compound; space group; case; functional; remark; result
scandium and hydrogen co-doped monoclinic ZrO₂ (P21/c) with cation-site and anion-site dopant fractions of 3.12% and 1.56% respectively; -; fully relaxed Zr₃₁ScO₆₃H supercell, one special quasi-random structure; r²SCAN+rVV10; -; "density 5.752 g/cm³; effective polar phonon frequency 355 cm-1"
tetragonal (P42/nmc) HfO2 with Y on 6.25% of the cation sites and P on 6.25% of the cation sites; -; stress-free, one quasi-random Hf28Y2P2O64 cell; r²SCAN+rVV10; the tetragonal cell is distorted, and is tetragonal only on average; "density 9.750 g/cm³; effective polar phonon frequency 242 cm-1"
titanium aluminide (TiAl); No. 123; randomly distributed N interstitials, c = 5.9/100 per lattice site; GGA-PBEsol; -; "density 3.97 g/cm³; volume change from the perfect crystal with as many sites (uncertain by 0.5 points or more) 1.3 %"
Al₃Y; No. 194; aluminum atoms randomly occupying yttrium lattice sites, defect-to-lattice-site ratio 6.2:100, corresponding to 25% of the yttrium positions; GGA-PBEsol; -; "density 3.45 g/cm³; volume change from the perfect crystal with as many sites (uncertain by 0.5 points or more) -3.2 %"
solid Al(C9H16NO2)3 (C9H16NO2 has SMILES CCOCCN=C(C)C=C(C)[O-]); -; hypothetical molecular crystal built by substitution into the Ga analogue's structure, P21/c, 4 f.u. per primitive cell; rev-vdW-DF2; -; "density 1.216 g/cm³; lattice constant along the unique axis 8.527 Å"